Au₂In₃Sb₅ (C2/m) was studied in DFT-r2SCAN, where its mean separation ⟨d⟩ between antimony and its 6 closest neighbors equals 2.975 Å. Within rVV10, Bi₃SbSe₄Cl₄ (Cm) is found to have a mean separation ⟨d⟩ between antimony and its 6 closest neighbors of 2.936 Å and a mean separation ⟨d⟩ between bismuth and its 6 closest neighbors of 2.921 Å. Within r2SCAN+D3(BJ), In₄Sb₂Te₉ (C2/m) is found to have a mean separation ⟨d⟩ between antimony and its 6 closest neighbors of 3.049 Å and a mean separation ⟨d⟩ between indium and its 6 closest neighbors of 3.014 Å. Within DFT-r2SCAN, ordered Y₃As₀.₅Sb₀.₅Bi₂ (C2) is found to have a mean separation ⟨d⟩ between antimony and its 6 closest neighbors of 3.119 Å and a mean separation ⟨d⟩ between bismuth and its 6 closest neighbors of 3.140 Å. Within DFT-PBEsol, GeSbTe₃ (C2/m) is found to have a mean separation ⟨d⟩ between antimony and its 6 closest neighbors of 3.058 Å. Within DFT-r2SCAN, Bi₂La₈SbAs₃Te₂ (P1̄) is found to have a mean separation ⟨d⟩ between antimony and its 6 closest neighbors of 3.185 Å. ordered Y₃As₀.₅Sb₁.₅Bi (C2) was studied in DFT-r2SCAN, where its mean separation ⟨d⟩ between antimony and its 6 closest neighbors equals 3.105 Å and its mean separation ⟨d⟩ between bismuth and its 6 closest neighbors equals 3.130 Å. Bi₃Au₈In₄Sb (Fmm2) was studied in DFT-r2SCAN, where its mean separation ⟨d⟩ between antimony and its 6 closest neighbors equals 2.846 Å. Within DFT-r2SCAN, Sc5Sb3AsS (Imm2) is found to have a mean separation ⟨d⟩ between antimony and its 6 closest neighbors of 2.890 Å. Bi2Sb2STe5 (P2/m) was studied in r2SCAN+D3(BJ), where its mean separation ⟨d⟩ between antimony and its 6 closest neighbors equals 3.012 Å. Within rev-vdW-DF2, Ge2BiSb3Te8 (Cm) is found to have a mean separation ⟨d⟩ between antimony and its 6 closest neighbors of 3.103 Å and a mean separation ⟨d⟩ between bismuth and its 6 closest neighbors of 3.144 Å. Bi₃SbGe₂O₁₀ (P1) was studied in DFT-r2SCAN, where its mean separation ⟨d⟩ between antimony and its 6 closest neighbors equals 2.372 Å. SbPTe₃ (C2/m) was studied in r2SCAN+D3(BJ), where its mean separation ⟨d⟩ between antimony and its 6 closest neighbors equals 3.039 Å.